Simulation summary

Task: estimate the r2SCAN+rVV10 result for the reaction O-H* + MoO2Cl2 → O-MoO2Cl* + HCl at a full inhibitor layer of (diethylamino)trimethylsilane (bound by SiMe3(NEt2) + H* → SiC3H9* + C4H11N; 2.8 per nm²), less one molecule per cell, on a-SiO2 (4.1 OH/nm²) (1.45 nm² periodic slab model) (remark: not checked against measurements; one patch of a glass that a learned potential made; the slab has a lower form).
Answer: saddle-point energy relative to the isolated reactants 0.22 eV, transition-state energy relative to the adsorbed state 0.78 eV, reaction energy before product desorption, relative to the separated reactants -0.29 eV and reaction energy between isolated reactants and isolated products 0.15 eV